{"compound": "Fe4Al3B2", "space_group": "P4/mmm", "system": "Co_Fe (14-fold site), sublattice concentration 1/16", "method": "DFT-r2SCAN", "lattice constant a [Å]": 8.017, "lattice parameter c [Å]": 2.763, "mean distance between the dopant and its 2 nearest neighbours [Å]": 2.004, "relative change in volume per atom [%]": -0.138}
{"compound": "In5Ga2As2Sb5", "space_group": "R3m", "method": "r2SCAN+D3(BJ)-ATM", "DOS within ~0.4 eV of EF [states/eV per atom]": 0.052}